Simulation summary

formula, symmetry, functional, remark, excess enthalpy over a mechanical mixture of I4/mmm Rb2MgI4 and I4/mmm Rb2MgCl4 [meV/atom]
Rb2MgI2Cl2, I4/mmm, r²SCAN, doubtful: the cell and its end members may not have kept one structure, 81.89